Compound, Space group, System, Method, Remark, Result, experiment
orthorhombic MgScAlO4, Imma, -, r2SCAN, -, ρ_calc 3.549 g/cc; mean nearest-neighbour (NN) spacing 1.960 angstrom; lattice parameter a 5.860 angstrom; lattice constant b 6.065 angstrom; unit cell dimension c 8.437 angstrom; Al–neighbour distance averaged over the 6 closest atoms 1.952 angstrom, -
MnAl5, Amm2, -, HSE06, -, calculated bandgap energy 0.00 eV, -
Pb4SSe2Te, P4/mmm, -1% biaxial strain in the (001) plane, ωB97X, -, calculated bandgap energy 4.12 eV, -
hcp Au, -, -, HSE06, -, calculated bandgap energy 0.00 eV, "Au (Fm-3m): band gap 0 eV (a metal, no gap)"
monoclinic Mg5ZnS2Te4, Cm, -, PBEsol, -, average electron effective mass 0.19 m_e, -
tetragonal K5AgO2S, P4/mmm, -, SevenNet-l3i5 (machine-learned potential), -, lowest zone-center optical phonon frequency (negative if imaginary) 33.55 cm⁻¹, -
monoclinic CdHgZn2Te3Se, Cm, -, Stillinger-Weber (force field), -, volume 29.6 Å³ per atom, -
triclinic Hf2Nb3V3S12, P1, -, HSE03, -, modulus of rigidity (Hill average) 37.53 GPa; E_Hill 91.00 GPa; max. Γ phonon freq. (computed cell) 433.0 cm⁻¹; alloy formation enthalpy from the R-3 parent compounds HfNb3S6 and HfV3S6 4.074 meV per atom; ν_VRH 0.212; longitudinal wave velocity of the polycrystalline aggregate 4.634 km s⁻¹, -
tetragonal MgAl2S4, P-42m, -, r2SCAN+D3(BJ), -, max. Γ phonon freq. (computed cell) 496.2 cm⁻¹, -
rhombohedral NiZrO3, R-3, +1.5% biaxial (10-10) strain at constant perpendicular cell length, r2SCAN, -, calculated bandgap energy 2.69 eV, -
MgBeSi2As4, I-4, -, HSE06, -, calculated lowest direct bandgap 1.788 eV, -
cubic TiOsCoGa, F-43m, -, SevenNet-0 (machine-learned potential), without LO-TO splitting, highest-frequency Γ mode without LO–TO splitting 200 cm⁻¹, -